DFT results

* unsupported (100) nanosheet comprising 6 cationic layers of orthorhombic Pca21-ZrO2, unpassivated film, in-plane lattice biaxially strained by +3%, c is the polar axis: HSE06 on r²SCAN+rVV10 geometries (remark: this method missed its lab check; it may have no barrier to the lower form; only metastable; the k-mesh can miss a band edge) IP (bulk VBM, higher-vacuum-level side) 8.28 eV, ionisation energy I from bulk Ev at the face with lower E_vac 8.14 eV
* freestanding HfO2 membrane with (100) faces and 6 cation layers, derived from the cubic Fm-3m polymorph, clean slab with symmetry constraints: HSE06 on r²SCAN+rVV10 geometries (remark: this method missed its lab check; keeps its phase only while its symmetry is held; the k-mesh can miss a band edge) bulk-referenced ionization potential (average of the two surfaces) 8.86 eV
* a free-standing (001) film of 6 cation layers cut from polar orthorhombic (Pca21) Hf0.5Zr0.5O2, polar axis c, Hf and Zr in alternate planes, with 2 × (F⁻ added on the positive face and O replaced by F on the negative face) per 26 Å² cell, faces named by its polarization as cut: one-shot HSE06 on r²SCAN+rVV10 orbitals and geometries (remark: not checked against measurements; the film left that phase as it relaxed, and what it became depends on the search; the k-mesh can miss a band edge) IP of the P+ surface 8.40 eV, ionisation potential at the negatively polarised face 8.39 eV, electron affinity χ of the positively poled surface 2.88 eV, electron affinity E_vac − EC on the side with negative bound polarization charge 2.87 eV, computed band gap (counting any surface states) 5.5 eV